Computed values

Calculations on the gas-phase dissociative ionization e⁻ + SnCl3(NHMe) → SnCl2(NHMe)⁺ + Cl + 2 e⁻ with ωB97M-V//ωB97X-D3(BJ) (remark: not checked against measurements) yield a reaction threshold energy from thermochemistry at 0 K of 11.42 eV. Calculations on the gas-phase dissociative electron attachment e⁻ + SiF2(OH)2 → SiF2(OH)⁻ + OH with r²SCAN-D4//ωB97X-D3(BJ) (remark: not checked against measurements) yield a reaction threshold energy from thermochemistry at 0 K of 3.88 eV. Calculations on the dissociative (e,2e) reaction of gas-phase SiH leading to H⁺ and atomic Si with r²SCAN-D4//ωB97X-D3(BJ) (remark: not checked against measurements) yield a reaction threshold energy from thermochemistry at 0 K of 16.61 eV. With ωB97M-V//ωB97X-D3(BJ), we obtain for the gas-phase dissociative ionization e⁻ + Ir(acac)(cod) → Ir(acac)⁺ + cod + 2 e⁻ (acac: acetylacetonato, cod: 1,5-cyclooctadiene) (remark: not checked against measurements) a reaction threshold energy from thermochemistry at 0 K of 11.78 eV. Calculations on the gas-phase dissociative electron attachment e⁻ + SeBr2 → SeBr⁻ + Br with ωB97M-V//ωB97X-D3(BJ) (remark: not checked against measurements) yield a reaction threshold energy from thermochemistry at 0 K of -0.52 eV. With r²SCAN-D4//ωB97X-D3(BJ), we obtain for the gas-phase dissociative electron attachment e⁻ + BMe2(SMe) → BMe2⁻ + SMe (remark: not checked against measurements) a reaction threshold energy from thermochemistry at 0 K of 4.50 eV. Calculations on the gas-phase ion-pair formation e⁻ + ZrCl(OMe) → Zr(OMe)⁺ + Cl⁻ + e⁻ with PBE0-D3(BJ)//ωB97X-D3(BJ) (remark: not checked against measurements; a ground state's spin is unsure) yield a reaction threshold energy from thermochemistry at 0 K of 7.57 eV. With r²SCAN-D4//ωB97X-D3(BJ), we obtain for the gas-phase dissociative ionization e⁻ + SiFBr2I → SiFBr2⁺ + I + 2 e⁻ (remark: not checked against measurements) a reaction threshold energy from thermochemistry at 0 K of 11.02 eV. Calculations on the gas-phase dissociative ionization e⁻ + GaMeI2 → GaMeI + I⁺ + 2 e⁻ with PBE0-D3(BJ)//ωB97X-D3(BJ) (remark: not checked against measurements) yield a reaction threshold energy from thermochemistry at 0 K of 13.45 eV. Calculations on dissociative electron ionisation of an isolated CH2FBr molecule giving neutral CH2F, Br⁺ and 2 outgoing electrons with r²SCAN-D4//ωB97X-D3(BJ) yield a reaction threshold energy from thermochemistry at 0 K of 14.66 eV. Calculations on the gas-phase electron-impact dissociative ionization e + SiH2FBr → SiH2F⁺ + Br + 2e with PBE0-D3(BJ)//ωB97X-D3(BJ) (remark: not checked against measurements) yield a reaction threshold energy from thermochemistry at 0 K of 12.26 eV. With r²SCAN-D4//ωB97X-D3(BJ), we obtain for the gas-phase dissociative ionization e⁻ + C7F8 → C7F7⁺ (SMILES F[C](F)c1c(F)c(F)c(F)c(F)c1F) + F + 2 e⁻ (parent molecule: octafluorotoluene) a reaction threshold energy from thermochemistry at 0 K of 12.29 eV.